DFT results

- RuO2 in P42/mnm, He trapped at a vacancy of O, He next to 3 Ru and 1 O: r2SCAN+rVV10 on rescaled r2SCAN geometries (remark: not checked against measurements; run without spin, though r2SCAN would give the crystal moments; it has a very soft mode at the vacancy, so its vibrations are rough) energy released when the vacancy captures an interstitial He atom (positive if exothermic, with r²SCAN zero-point correction) 1.47 eV
- Ni2Al3 in P-3m1, He trapped at a vacancy of Al, the lowest of the inequivalent Al sites, He next to 5 Ni and 3 Al: RPBE on rescaled r2SCAN geometries (remark: not checked against measurements; a lower form may have been missed; includes the vacancy's move to another kind of site) interstitial He–vacancy binding energy without zero-point correction (positive = attractive) 0.05 eV, energy released when the vacancy captures an interstitial He atom (positive if exothermic, with r²SCAN zero-point correction) 0.09 eV
- MoN in Pnma, He trapped at a vacancy of N, He next to 4 Mo and 3 N: RPBE on rescaled r2SCAN geometries (remark: not checked against measurements) interstitial He–vacancy binding energy without zero-point correction (positive = attractive) 0.98 eV, energy released when the vacancy captures an interstitial He atom (positive if exothermic, with r²SCAN zero-point correction) 1.03 eV
- CoAl in Pm-3m, He trapped at a vacancy of Co, He next to 8 Al and 6 Co: PBEsol on rescaled r2SCAN geometries (remark: not checked against measurements; run without spin, though r2SCAN would give the crystal moments) interstitial He–vacancy binding energy without zero-point correction (positive = attractive) 3.51 eV, energy released when the vacancy captures an interstitial He atom (positive if exothermic, with r²SCAN zero-point correction) 3.51 eV
- Ti2AlC in P63/mmc, no. 194, He bound to the C vacancy, He adjacent to 3 Ti: RPBE on rescaled r2SCAN geometries (remark: not checked against measurements) interstitial He–vacancy binding energy without zero-point correction (positive = attractive) 0.11 eV, energy released when the vacancy captures an interstitial He atom (positive if exothermic, with r²SCAN zero-point correction) 0.10 eV